- Ca4Pt2Pd [R-3m]: r²SCAN+SOC density of states within about 0.4 eV of the Fermi energy 0.306 states/eV per atom
- TiPt2SSe5 [P3m1], neutral vacancy on the Se sublattice (VSe) (site 2 of 5), 36-atom cell: optPBE-vdW density of states within about 0.4 eV of the Fermi energy 0.312 states/eV per atom
- RhPt2Bi4 [C2/m], neutral antisite Bi on the Rh sublattice (BiRh), 28-atom cell: PBEsol density of states within about 0.4 eV of the Fermi energy 0.490 states/eV per atom
- Ti5Ge2Si [Fmmm], neutral vacancy on the Ge sublattice (VGe), 32-atom cell: HSE06 density of states within about 0.4 eV of the Fermi energy 0.788 states/eV per atom
- Nb3AlC2N2 [P3m1], neutral vacancy on the N sublattice (VN) (next to 3 Al and 1 Nb), 32-atom cell: r2SCAN density of states within about 0.4 eV of the Fermi energy 0.455 states/eV per atom
- MnGa4 [R-3m], As substitutional on Mn (AsMn), 1 in 6: HSE06 density of states within about 0.4 eV of the Fermi energy 0.287 states/eV per atom, spin polarisation near the Fermi level -1.13 %, total spin magnetic moment of the cell 2.783 μ_B, largest local magnetic moment (spin contribution) 3.061 μ_B
- La2AlSi [Pmc21]: r²SCAN+SOC density of states within about 0.4 eV of the Fermi energy 0.830 states/eV per atom
- trichromium silicide [Pm-3n]: MS1 density of states within about 0.4 eV of the Fermi energy 0.644 states/eV per atom
- Sr3PdP4 [Immm], Ba substitutional on Sr (BaSr) (8-fold site), 1 in 12: BEEF-vdW density of states within about 0.4 eV of the Fermi energy 0.292 states/eV per atom
- Sr3Fe2GaO9 [P-3m1], neutral vacancy on the Fe sublattice (VFe), 45-atom cell: r²SCAN+rVV10 density of states within about 0.4 eV of the Fermi energy 0.289 states/eV per atom, spin polarisation near the Fermi level -51.35 %, total spin magnetic moment of the cell 16.99 μ_B, largest local magnetic moment (spin contribution) 2.447 μ_B
- Mg2Y2Cu [C2/c]: HISS density of states within about 0.4 eV of the Fermi energy 0.613 states/eV per atom
- Nb3Te4 [P63/m], Mg substitutional on Nb (MgNb), 1 in 18: r²SCAN+SOC density of states within about 0.4 eV of the Fermi energy 0.374 states/eV per atom
- MoSi [P4/nmm], neutral vacancy on the Si sublattice (VSi), 32-atom cell: r²SCAN+D3(BJ) density of states within about 0.4 eV of the Fermi energy 0.369 states/eV per atom
- Mn2Co3Ni3 [P4mm], neutral N interstitial, 32-atom cell: PBEsol density of states within about 0.4 eV of the Fermi energy 1.309 states/eV per atom, spin polarisation near the Fermi level 28.50 %, total spin magnetic moment of the cell 30.1 μ_B, largest local magnetic moment (spin contribution) 2.556 μ_B
- Ca5Sn3H [Fmmm]: HISS density of states within about 0.4 eV of the Fermi energy 0.382 states/eV per atom
- ZrTa3Ga2 [Fmm2]: r2SCAN density of states within about 0.4 eV of the Fermi energy 0.458 states/eV per atom
- W9Sn2Pt16 [C2], far pair: HSE06 density of states within about 0.4 eV of the Fermi energy 0.469 states/eV per atom
- TiAl3Co2Cu4 [Amm2]: r2SCAN density of states within about 0.4 eV of the Fermi energy 0.310 states/eV per atom, spin polarisation near the Fermi level 15.83 %, largest local magnetic moment (spin contribution) 0.956 μ_B, energy of mixing ΔE_mix (reference states: Ti2CoCu2 and Al2CoCu2, both in space group I4/mmm) -53.52 meV atom⁻¹
- GdMnSi [P4/nmm]: PBEsol density of states within about 0.4 eV of the Fermi energy 0.844 states/eV per atom, spin polarisation near the Fermi level -19.97 %, largest local magnetic moment (spin contribution) 7.125 μ_B
- NbMoSn4 [I4/mcm], Sb substitutional on Sn (SbSn), 1 in 16: SG4 density of states within about 0.4 eV of the Fermi energy 0.588 states/eV per atom
- Cr3Pt5 [Cmmm]: r²SCAN+rVV10 density of states within about 0.4 eV of the Fermi energy 0.922 states/eV per atom, spin polarisation near the Fermi level 69.39 %, largest local magnetic moment (spin contribution) 3.274 μ_B
- Y2Ni4SnGe3 [P-4m2], neutral Ge self-interstitial (Ge_{i}), 30-atom cell: r²SCAN-L density of states within about 0.4 eV of the Fermi energy 0.529 states/eV per atom
- Co2Pt2Cu3 [R3m], Ni substitutional on Pt (NiPt) (next to 3 Co, 3 Cu and 6 Pt), 12.5% Ni: GAM density of states within about 0.4 eV of the Fermi energy 0.937 states/eV per atom, spin polarisation near the Fermi level -61.11 %, total spin magnetic moment of the cell 16.5 μ_B, largest local magnetic moment (spin contribution) 1.996 μ_B
- MgSnIn4S8 [R3m], Pb substituting for In (6-fold site), 1 in 8: N12 density of states within about 0.4 eV of the Fermi energy 0.152 states/eV per atom
- BaAu2Al3 [C2/m]: MS0 density of states within about 0.4 eV of the Fermi energy 0.408 states/eV per atom
- manganese ditelluride [Cmcm], neutral antisite Te on the Mn sublattice (TeMn), 24-atom cell: HSE06 density of states within about 0.4 eV of the Fermi energy 0.260 states/eV per atom, spin polarisation near the Fermi level 15.72 %, total spin magnetic moment of the cell 3.366 μ_B, largest local magnetic moment (spin contribution) 4.140 μ_B
- Al8SiCN4S2 [Amm2]: PBEsol+D3(BJ) density of states within about 0.4 eV of the Fermi energy 0.128 states/eV per atom
- AlB2-type hafnium diboride [P6/mmm], Nb substitutional on Hf (NbHf), 1 in 8: HSE06 density of states within about 0.4 eV of the Fermi energy 0.124 states/eV per atom
- titanium arsenide [P213], (001) surface, 10.0 Å film: r2SCAN density of states within about 0.4 eV of the Fermi energy 0.589 states/eV per atom
- LaPd6Cu6 [C2/m], neutral N interstitial, 26-atom cell: r2SCAN density of states within about 0.4 eV of the Fermi energy 0.387 states/eV per atom
- La2YRh4Sb3 [P-4m2], neutral antisite Y on the Rh sublattice (YRh) (site 2 of 3), 30-atom cell: PBEsol density of states within about 0.4 eV of the Fermi energy 0.609 states/eV per atom
- NiIn6Bi2 [P31m], neutral Bi interstitial, 27-atom cell: PBEsol (remark: doubtful: the cell, or its vacuum, may be too small for this result) density of states within about 0.4 eV of the Fermi energy 0.453 states/eV per atom